r2SCAN+rVV10 gives SbSe2 in R-3m, No. 166 an unscreened Drude ħω_p of 3.30 eV, a minimum Drude plasma frequency over polarization directions of 1.88 eV, a lowest plasmon energy ħω_pl of 0.99 eV, an energy width of the transparent range above the plasmon of 0.07 eV, a percentage of solar radiation absorbed by an opaque slab of 62 % and a light transmittance τ_v of a 10 nm layer of 52 %. r2SCAN+rVV10 predicts that Ba2GaSbAs in P21/m has an unscreened Drude ħω_p of 2.29 eV, a minimum Drude plasma frequency over polarization directions of 0.70 eV, a lowest plasmon energy ħω_pl of 10.98 eV, a percentage of solar radiation absorbed by an opaque slab of 66 %, a light transmittance τ_v of a 10 nm layer of 50 % and a hyperbolic bandwidth of 0.37 eV. r²SCAN gives Hf2MoSb in P4/mmm an unscreened Drude ħω_p of 4.46 eV, a minimum Drude plasma frequency over polarization directions of 3.92 eV, a lowest plasmon energy ħω_pl of 14.14 eV, a percentage of solar radiation absorbed by an opaque slab of 47 %, a light transmittance τ_v of a 10 nm layer of 20 % and a hyperbolic bandwidth of 0.00 eV. r²SCAN predicts that Rh2Ru3V3 in Pmmm, No. 47 has an unscreened Drude ħω_p of 5.53 eV, a minimum Drude plasma frequency over polarization directions of 5.02 eV, a lowest plasmon energy ħω_pl of 9.98 eV, a percentage of solar radiation absorbed by an opaque slab of 31 %, a light transmittance τ_v of a 10 nm layer of 8 % and a hyperbolic bandwidth of 0.00 eV. r²SCAN gives PdHf6Sb2 in P-62m, No. 189 an unscreened Drude ħω_p of 3.41 eV, a minimum Drude plasma frequency over polarization directions of 1.52 eV, a lowest plasmon energy ħω_pl of 17.93 eV, a LSPR quality factor −ε′/ε″ (λ = 633 nm) of 0.10, a percentage of solar radiation absorbed by an opaque slab of 44 % and a light transmittance τ_v of a 10 nm layer of 24 %. r²SCAN gives Al3Ga4AuCa2 in P-4m2, No. 115 an unscreened Drude ħω_p of 4.81 eV, a minimum Drude plasma frequency over polarization directions of 2.21 eV, a lowest plasmon energy ħω_pl of 13.56 eV, a percentage of solar radiation absorbed by an opaque slab of 38 %, a light transmittance τ_v of a 10 nm layer of 17 % and a hyperbolic bandwidth of 0.30 eV. r²SCAN predicts that Ag6ScCa5 in Cmmm, No. 65 has an unscreened Drude ħω_p of 4.87 eV, a minimum Drude plasma frequency over polarization directions of 4.35 eV, a lowest plasmon energy ħω_pl of 10.42 eV, a LSPR quality factor −ε′/ε″ (λ = 633 nm) of 0.86, a percentage of solar radiation absorbed by an opaque slab of 31 % and a light transmittance τ_v of a 10 nm layer of 48 %. r²SCAN gives gamma-elemental gallium an unscreened Drude ħω_p of 5.92 eV, a minimum Drude plasma frequency over polarization directions of 4.52 eV, a lowest plasmon energy ħω_pl of 13.81 eV, a LSPR quality factor −ε′/ε″ (λ = 633 nm) of 1.3, a percentage of solar radiation absorbed by an opaque slab of 15 % and a light transmittance τ_v of a 10 nm layer of 8 %. r²SCAN predicts that Ag4Y3Ge2Si2 in Immm, No. 71 has an unscreened Drude ħω_p of 2.97 eV, a minimum Drude plasma frequency over polarization directions of 2.06 eV, a lowest plasmon energy ħω_pl of 14.46 eV, a percentage of solar radiation absorbed by an opaque slab of 52 %, a light transmittance τ_v of a 10 nm layer of 25 % and a hyperbolic bandwidth of 0.00 eV. r²SCAN predicts that SnPtLaSi in P2_1/m, No. 11 has an unscreened Drude ħω_p of 4.20 eV, a minimum Drude plasma frequency over polarization directions of 3.15 eV, a lowest plasmon energy ħω_pl of 14.96 eV, a percentage of solar radiation absorbed by an opaque slab of 48 %, a light transmittance τ_v of a 10 nm layer of 25 % and a hyperbolic bandwidth of 0.00 eV. r²SCAN gives Y2Ge2Bi in P4/mbm an unscreened Drude ħω_p of 3.79 eV, a minimum Drude plasma frequency over polarization directions of 3.41 eV, a lowest plasmon energy ħω_pl of 15.42 eV, a percentage of solar radiation absorbed by an opaque slab of 41 %, a light transmittance τ_v of a 10 nm layer of 23 % and a hyperbolic bandwidth of 0.00 eV. r²SCAN predicts that Mo2N in P63/mmc has an unscreened Drude ħω_p of 5.35 eV, a minimum Drude plasma frequency over polarization directions of 5.18 eV, a lowest plasmon energy ħω_pl of 12.49 eV, a percentage of solar radiation absorbed by an opaque slab of 46 %, a light transmittance τ_v of a 10 nm layer of 22 % and a hyperbolic bandwidth of 0.00 eV.